Calculated properties

We ran revPBE on Al₂B₄N₅Sb [Amm2] and found that its average DOS within approximately ±0.4 eV of the Fermi level is 0.156 states/eV per atom.
We ran DFT (PBEsol) on Ti₄CoAl₇ [Imm2] and found that its average DOS within approximately ±0.4 eV of the Fermi level is 0.625 states/eV per atom.
We ran rSCAN on SnGe₂Sb₂Te₆ [R3m] and found that its average DOS within approximately ±0.4 eV of the Fermi level is 0.225 states/eV per atom.
When CaHfNi₁₀ [P6/mmm] is calculated with vdW-DF2, the average DOS within approximately ±0.4 eV of the Fermi level is 1.100 states/eV per atom, the DOS spin polarization near EF is -13.54 % and the maximum local spin moment is 0.173 μ_B.
We ran r2SCAN+rVV10 on TaMo₃As₄ [Pmm2] and found that its average DOS within approximately ±0.4 eV of the Fermi level is 0.469 states/eV per atom.
When Os₂B₃C [Pmn2₁] (at 4 GPa) is calculated with DFT (PBE), the average DOS within approximately ±0.4 eV of the Fermi level is 0.368 states/eV per atom.
When PdNi₂ [Immm] (no spin) is calculated with DFT (PBEsol) (remark: doubtful), the average DOS within approximately ±0.4 eV of the Fermi level is 2.085 states/eV per atom.
We ran DFT-LDA on MoSeTe [P2₁/m] (-1.6% biaxial strain in the (001) plane) and found that its average DOS within approximately ±0.4 eV of the Fermi level is 0.331 states/eV per atom.
We ran DFT (PBE) on Fe2SSe [P21/m] and found that its average DOS within approximately ±0.4 eV of the Fermi level is 0.651 states/eV per atom and its maximum local spin moment is 2.609 μ_B.
We ran DFT (PBEsol) on FePt₂Cu [Pmmm] and found that its average DOS within approximately ±0.4 eV of the Fermi level is 0.736 states/eV per atom and its maximum local spin moment is 3.072 μ_B.
We ran DFT (PBEsol) on AuAg₉InGe [Pm] (on the lattice of AuAg9InSn) and found that its average DOS within approximately ±0.4 eV of the Fermi level is 0.302 states/eV per atom.
We ran DFT-LDA on MnCoSn₂ [P2/m] and found that its average DOS within approximately ±0.4 eV of the Fermi level is 0.816 states/eV per atom, its DOS spin polarization near EF is -35.02 % and its maximum local spin moment is 2.486 μ_B.
When orthorhombic palladium disulfide is calculated with r2SCAN meta-GGA, the average DOS within approximately ±0.4 eV of the Fermi level is 0.134 states/eV per atom.
We ran r2SCAN meta-GGA on Sc₆C₅N [C2/m] and found that its average DOS within approximately ±0.4 eV of the Fermi level is 0.589 states/eV per atom.
When AuCuSn₂ [R-3] (+1% biaxial strain in the (0001) plane) is calculated with DFT-LDA, the average DOS within approximately ±0.4 eV of the Fermi level is 0.327 states/eV per atom, the E(ε) − E(0) is 1.795 meV per atom and the mean in-plane stress σ∥ (positive = tensile) is 1.567 GPa.
When C14 ScOs₂ is calculated with DFT-LDA, the average DOS within approximately ±0.4 eV of the Fermi level is 0.908 states/eV per atom.
When ordered Ga₁.₅Al₁.₅N₂As [Pmm2] (+1% uniaxial strain along [010]) is calculated with DFT (PBEsol), the average DOS within approximately ±0.4 eV of the Fermi level is 0.143 states/eV per atom, the E(ε) − E(0) is 0.400 meV per atom and the σ (uniaxial, tension positive) is 0.859 GPa.
When ZrTa6C7 [R-3m] (+2% uniaxial strain along [0001]) is calculated with r2SCAN meta-GGA, the average DOS within approximately ±0.4 eV of the Fermi level is 0.285 states/eV per atom.
We ran PBE+D3(BJ) on WMo₂ReS₈ [Pmm2] (+3% uniaxial strain along [100]) and found that its average DOS within approximately ±0.4 eV of the Fermi level is 0.261 states/eV per atom.
When Ta₂W₃Ge₂Si₈ [Fmm2] (+1% biaxial strain in the (001) plane) is calculated with optB88-vdW, the average DOS within approximately ±0.4 eV of the Fermi level is 0.259 states/eV per atom.
We ran DFT (PBE) on Ti₃C₂Si [P6₃/mmc] (+1.6% biaxial strain in the (0001) plane) and found that its average DOS within approximately ±0.4 eV of the Fermi level is 0.318 states/eV per atom, its E(ε) − E(0) is 6.401 meV per atom and its mean in-plane stress σ∥ (positive = tensile) is 6.015 GPa.
When NbMo3N4 [P-6m2] (+1% biaxial strain in the (0001) plane, other dimensions held) is calculated with DFT (PBE) (remark: doubtful: the average over energy may be far from the value at the Fermi level itself, and can even change the other way), the average DOS within approximately ±0.4 eV of the Fermi level is 0.468 states/eV per atom.
We ran WC on Ti₆Co₃Al₇ [Pmm2] (at 15 GPa) and found that its average DOS within approximately ±0.4 eV of the Fermi level is 0.844 states/eV per atom and its maximum local spin moment is 0.001 μ_B.
We ran TPSS on Cr4AlN3 [P63/mmc] and found that its average DOS within approximately ±0.4 eV of the Fermi level is 0.721 states/eV per atom, its DOS spin polarization near EF is 49.32 % and its maximum local spin moment is 2.276 μ_B.
We ran DFT (PBEsol) on GaB₆P₇ [R3m] (remark: doubtful) and found that its average DOS within approximately ±0.4 eV of the Fermi level is 0.080 states/eV per atom.
We ran DFT (PBEsol) on CaHfAg₇Hg₃ [Pm] and found that its average DOS within approximately ±0.4 eV of the Fermi level is 0.428 states/eV per atom.
When CaMn₄O₈ [R-3m] is calculated with DFT (PBE), the average DOS within approximately ±0.4 eV of the Fermi level is 0.382 states/eV per atom, the DOS spin polarization near EF is -98.36 % and the maximum local spin moment is 2.397 μ_B.
We ran DFT (PBE) on ReAl₆ [Cmcm] (+2.4% uniaxial strain along [100], other dimensions held) and found that its average DOS within approximately ±0.4 eV of the Fermi level is 0.245 states/eV per atom.
When CSi3 [Cm] is calculated with DFT-LDA, the average DOS within approximately ±0.4 eV of the Fermi level is 0.225 states/eV per atom.
When TaNb₅P₆ [Imm2] (+2.4% biaxial strain in the (010) plane, other dimensions held) is calculated with r2SCAN meta-GGA, the average DOS within approximately ±0.4 eV of the Fermi level is 0.238 states/eV per atom.
When FeGe2 [Fmmm] (-2% biaxial strain in the (001) plane) is calculated with DFT (PBEsol), the average DOS within approximately ±0.4 eV of the Fermi level is 0.531 states/eV per atom, the maximum local spin moment is 1.144 μ_B and the mean in-plane stress σ∥ (positive = tensile) is -6.784 GPa. Measurements on unstrained FeGe2 (I4/mcm) find an ordered moment of 1 μB (for Fe, 4.2 K, approximate).
We ran PBE+D3(BJ) on NbPt₃S₆Se₂ [P2/m] (-3% biaxial strain in the (100) plane, other dimensions held) (remark: doubtful) and found that its average DOS within approximately ±0.4 eV of the Fermi level is 0.355 states/eV per atom and its E(ε) − E(0) is 18.56 meV per atom.